Hf₈Ru₃Zn in P4/mmm, #123; PBEsol (remark: without LO-TO splitting); highest zone-center phonon 184 cm-1
L11 PtCu in R-3m; PET-OMAD-S (machine-learned potential); volume 13.4 Å³/atom
UBi₂O₆ in P3̄m1, #164, under biaxial strain of +1% in the (0001) plane; r2SCAN; calculated smallest direct gap 2.048 eV
IrCo6 in R-3m; r2SCAN; lattice constant a 2.563 Å; lattice constant c 42.88 Å; density 11.15 g/cm³; mean distance to the nearest neighbour 2.490 Å
LiAg₂SbCl₆ in R3, #146; r2SCAN-L (remark: doubtful: it includes the strain energy of another functional's geometry); formation energy -1.01 eV/atom
TiRh₄In₃ in I4/mmm, #139; PBEsol; density of states within about 0.2 eV of the Fermi level 0.440 states/eV per atom
Ba₃GaAlSn₂ in Imm2, #44; HSE06; calculated band gap 0.00 eV
C₂H₈CdI₂N₄Se₂ in P2₁/c, #14; PBEsol+D3(BJ) (remark: doubtful: it includes the strain energy of another functional's geometry); formation energy -0.37 eV/atom
Mo₃Pt₃Co₂ in Pmm2, #25; MACE-MPA-0 (machine-learned potential); bulk modulus 241 GPa
CoPtAl₂ in P2₁, #4, uniaxial strain ∥ [100]: +0.75%; r2SCAN; magnetic moment 0.26 μB/atom
Sc2Sb2Se3Te3 in Pm, at 4 GPa; HSEsol; calculated smallest direct gap 0.641 eV
HfSn2S6 in C2/m, on the lattice of HfSn2Se6; HSE06+D3(BJ); calculated smallest direct gap 1.648 eV
SrBiFeNbO₆ in R3, #146; PBE0-1/3; magnetic moment 0.40 μB/atom
C₂₄H₁₀F₂₄N₁₀Ir₂ in P1̄, #2; rVV10; bulk modulus 11 GPa
MgSc₃Au₂ in P4/mmm, #123; LDA; density of states within about 0.2 eV of the Fermi level 0.970 states/eV per atom
Ca2NiAu3Ga4 in P-4m2; LDA; density of states within about 0.2 eV of the Fermi level 0.463 states/eV per atom
SrLaPt₂P₂ in P3̄m1, #164, under biaxial strain of -2% in the (0001) plane; HSE06; density of states within about 0.2 eV of the Fermi level 0.181 states/eV per atom
ZrSn3S5Te3 in P3m1, at 1.5 GPa; LAK; density of states within about 0.4 eV of the Fermi level 0.198 states/eV per atom
Kr in Fm3̄m, #225; LDA; electron effective mass 0.40 m_e [measured: Kr (solid, Fm-3m): electron mass = 0.5 m_e (from Wannier series of methyl iodide impurity, impurity absorption spectra)]
SrSnOSe2 in P212121; HSE06 (remark: doubtful: it includes the strain energy of another functional's geometry); formation energy -1.48 eV/atom
TaB in Fm-3m, on the lattice of TaC; PBEsol; density of states within about 0.2 eV of the Fermi level 0.171 states/eV per atom; mean Fermi velocity 6.791 10⁵ m/s; shear modulus (Hill average) 211.8 GPa; Young's modulus (Hill average) 532.5 GPa; elastic constant C11 830.6 GPa; elastic constant C12 132.8 GPa
TaCoNi in Cmcm; HSE06; density of states within about 0.2 eV of the Fermi level 0.422 states/eV per atom; shear modulus (Hill average) 98.45 GPa; Young's modulus (Hill average) 261.3 GPa; Poisson's ratio (Hill average) 0.327; longitudinal speed of sound in a polycrystal 5.417 km/s; transverse speed of sound in a polycrystal 2.745 km/s
Mn2NiMg3 in P4/mmm; BLYP; magnetic moment 1.05 μB/atom
Rb3FeO4 in I4/mmm, on the lattice of K3FeO4; HSE06 (remark: doubtful: two programs disagree under PBEsol); mean distance to the nearest neighbour 2.157 Å
ZrSi5C3Ge3 in P3m1; LDA (remark: doubtful: it includes the strain energy of another functional's geometry); formation energy 0.18 eV/atom
Rh2RuAl4 in R3m, -1% biaxial strain in the (0001) plane; HISS; volume 14.0 Å³/atom
MoAu₈ in I4/mmm, #139; PBEsol; volume 16.9 Å³/atom
HfTa₂VO₈ in C222, #21, at a pressure of 12 GPa; PBEsol; density of states within about 0.4 eV of the Fermi level 0.256 states/eV per atom; spin polarisation near the Fermi level 52.28 %; largest spin moment on one atom 1.968 μB
Pr₂Fe₂O₃Se₂ in I4/mmm, #139, under biaxial strain of +1.5% in the (001) plane; PBEsol; volume 15.6 Å³/atom
VNiSb in P6₃/mmc, #194; HSE06 (remark: doubtful: it includes the strain energy of another functional's geometry); formation energy -0.32 eV/atom
TaPd in P4/nmm, +3% biaxial strain in the (001) plane; EAM (force field); energy relative to the unstrained cell 9.736 meV/atom; mean in-plane stress, positive in tension 3.294 GPa
MoNbS4 in Pmma; HSE06+D3(BJ) (remark: doubtful: it includes the strain energy of another functional's geometry); formation energy -1.14 eV/atom